At the DFT-r2SCAN level, MgP2(100) (Pna21) shows a surface energy σ of 0.55 J m⁻².
At the DFT-PBEsol level, In4Te3 (Pnnm) shows a computed minimum vertical gap between the valence and conduction bands of 0.07 eV. When it is measured, the band gap is 0.48 eV (In4Se3 type, orthorhombic, direct).
At the DFT-r2SCAN level, ordered Ga0.75Al0.25N (Pm) shows a formation energy from the elements of -0.89 eV atom⁻¹.
At the DD-r2SCANH with spin-orbit coupling level, Zn2Sr2As3 (C2/m) shows a DD-r²SCANH direct–fundamental gap difference E_g,dir − E_g of 0.05 eV.
At the DFT-r2SCAN level, Os2TaTi (Fm-3m) shows a formation energy from the elements of -0.57 eV atom⁻¹.
At the r2SCAN+rVV10 level, the (100) surface of Cu2MgSiSe2S2 (C2) (remark: may be polar) shows a surface energy σ of 1.18 J m⁻².
According to r2SCAN+U, Ni2CaF6 (P-31m) has a G-modulus of 35 GPa and a Young's modulus of 92 GPa.
At the DFT-r2SCAN level, Pt2DySi2 (P4/nmm) (remark: 4f moments left out) shows a net spin moment of 0.00 μB/atom.
At the DFT-r2SCAN level, Pd3Sr2Sb4 (I4/mmm) shows a net spin moment of 0.00 μB/atom.
At the DFT-HSE06 level, Ga2PbI6 (R3) shows a net spin moment of 0.00 μB/atom.
According to strained cells' stresses (r2SCAN+rVV10), NbI2Cl2 (Immm) has an AMSET input longitudinal modulus of 35 GPa.
At the the Boltzmann equation for a metal (on r2SCAN's electron-phonon coupling, with PBEsol's spin-orbit correction) level, Hg2Sr3 (P4/mbm) shows a r2SCAN electron mean free path at room temperature, including any spin-orbit correction of 3.7 nm, a r2SCAN electron-phonon resistivity at room temperature, SOC-corrected where applicable of 86.95 micro-ohm cm, a r2SCAN square-wire resistivity ρ (w = 8 nm, T = 300 K, any SOC correction included) of 73.5 micro-ohm cm, a Drude relaxation time at room temperature (r2SCAN, with any spin-orbit correction) of 10.2 fs, a ρ_max/ρ_min over crystal directions of 1.87 and a ρ_el-ph (T = 300 K, lowest-resistivity direction) of 59.92 micro-ohm cm.
According to MPB, on r2SCAN with the gap of HSE06, Ta3BiO9 (P21/m) has a minimum center-to-center spacing of two waveguides at a wavelength of 450 nm of 567 nm.
At the DFT-r2SCAN level, Au3NiSc4(111) (P4/mmm) (ISPIN = 1) shows a work function Φ of 3.44 eV.
At the DFT-r2SCAN level, monazite-type PbSeO4(001) shows a surface energy σ of 0.30 J m⁻².
According to DFT-r2SCAN, RuCuO4 (Cmmm) has a net spin moment of 0.00 μB/atom.